First-principles data

Crystal & Space group & Case & Method & Remark & Result \\
\hline
monoclinic ZrO$_2$ & P2$_1$/c & complex of substitutional Sc on the Zr site and substitutional Cl on the O site, charge +1, spin 1/2, on the O site with 3 Zr at a mean 2.09 Å, about C1 symmetry, nucleus: Zr with 6 O at 2.03 to 2.28 Å and 1 Cl at 2.54 Å, 4.92 Å from the atom with the most spin & DD-PBE0 on HSE06 geometries & this charge is never the stable one & e²qQ/h (⁹¹Zr) -38.5 MHz; N↑ − N↓ in the atom's Voronoi cell 0.015 electrons \\
ordered Hf$_{0.5}$Zr$_{0.5}$O$_2$ & Pc & complex of a vacancy on the Hf sublattice and substitutional W on the Hf site, polar orthorhombic phase, Hf and Zr in alternate (001) planes, charge -3, spin 1/2, about C1 symmetry, nucleus: Zr with 7 O at 1.94 to 2.46 Å, 3.87 Å from the atom with the most spin & DD-PBE0 on HSE06 geometries & not checked against measurements & e²qQ/h (⁹¹Zr) -27.1 MHz \\
AlN & - & complex of the H interstitial and substitutional Zr on the Al site, charge -1, spin 1/2, about Cs symmetry, nucleus: Zr with 1 H at 1.85 Å and 5 N at 2.09 to 2.81 Å, part of the defect and with the most spin & PBEsol on HSE06 geometries & not checked against measurements & e²qQ/h (⁹¹Zr) 61.6 MHz \\
monoclinic HfO2 & P21/c & Ca on Hf's site next to Zr on Hf's site, charge -1, spin 1/2, about C1 symmetry, nucleus: Zr with 7 O at 1.95 to 2.30 Å, part of the defect, 3.83 Å from the atom with the most spin & DD-PBE0 on HSE06 geometries & this charge is never the stable one; the sign means little, as η is near 1 & e²qQ/h (⁹¹Zr) -32.2 MHz \\
ZrSiO4 & I41/amd & F on O's site next to interstitial H, charge -1, spin 1/2, about C1 symmetry, nucleus: Zr with 7 O at 2.19 to 2.35 Å and 1 F at 2.30 Å, with the most spin & HSE06 hybrid DFT & not checked against measurements & e²qQ/h (⁹¹Zr) -45.9 MHz; η 0.63 \\